Computed values

Compound & Case & Theory & Remark & Result \\
\hline
amorphous Ga-Zn oxide (Ga:Zn = 2:1) & O atom (neighbours Ga at 1.87 Å (which has 4 O), Ga at 1.91 Å (4 O), Zn at 2.02 Å (4 O)), defect-free, quenched sample 8, 1 eV broadening, energy scale calibrated to ZnO's measured peak & r²SCAN with a full core hole & such values missed their lab check; a learned potential made the glass & onset of the O K-edge absorption (where the cross-section reaches 0.25 Mb) 532.35 eV; centroid of the O K-edge absorption (over 528 to 548 eV) 538.50 eV; peak energy of the O K-edge absorption (1st of 2 peaks) 534.0 eV; peak energy of the O K-edge absorption (2nd of 2 peaks) 541.5 eV \\
the reaction AlH2(N(CH3)3)* → AlH2* + N(CH3)3* on Pt(111) & - & harmonic transition-state theory on RPBE//rev-vdW-DF2 & a bond is so stretched that an adsorbate may be little more than its pieces; the path may rise further; only an estimate, as no saddle converged; further bonds break past the saddle & log10 of the backward rate constant in s⁻¹ (300 °C, per site at unit coverages) -9.9 \\